At the DFT (r2SCAN) level, Ba₂LuBiO₆ in R3̄ shows a net moment of 0.00 μB per atom.
According to DFT (r2SCAN), V₂ReO₆ in P4₂/mnm has an energy of formation of -2.30 eV per atom.
At the DFT (r2SCAN) level, Cs₂AlF₅ (dicesium pentafluoroaluminate) in P4/mmm shows a density of 3.86 g/cm³, an energy above competing phases of -5 meV/atom and a cohesive energy of 4.68 eV/atom.
According to r2SCAN+rVV10, PdS (palladium monosulfide) in P4/mmm has a net moment of 0.00 μB per atom.
At the DFT (r2SCAN) level, ordered Mg₀.₅Zn₀.₅Pt in P4/mmm shows a bulk modulus of 163 GPa.
According to r2SCAN+U, NaMnSbO₃ in P1̄ has a largest atomic moment of 3.98 μB, a magnetisation of 0.00 T and a lead of parallel spins over the best other order of -19.2 meV per magnetic atom.
At the DFT (r2SCAN) level, Sn in Ia-3 shows a lowest plasma frequency of any direction of 2.08 eV, a highest plasma frequency of any direction of 2.08 eV, a root-mean-square Fermi velocity of 5.62 10⁵ m/s, a resistivity times mean free path of 67.7 10⁻¹⁶ Ω m², a resistivity times mean free path, along the best axis of 67.7 10⁻¹⁶ Ω m² and a resistivity times mean free path, along the worst axis of 67.7 10⁻¹⁶ Ω m².
At the DFT-PBE level, Li₂SrSnSe₄ in I4̄2m shows an energy of formation of -1.15 eV per atom.
According to DFT-PBE, Mg₃Re₂B₁₀ in Cmmm has an energy of formation of -0.16 eV per atom.
According to DFT-PBE, Mg2As2O5 in C2/c has an energy of formation of -1.88 eV per atom.
At the DFT-PBEsol level, VCo3Be2 in P-3m1 shows a density of 7.17 g/cm³ and a states at Fermi level of 0.33 per eV per atom.
At the DFT (r2SCAN) level, LiInSe₂ (lithium selenoindate) in R3̄m shows a density of 5.35 g/cm³, an energy above competing phases of 65 meV/atom and a cohesive energy of 3.24 eV/atom. Measurements on LiInSe2 (orthorhombic, Pna21) find a density of 4.47 g/cm³.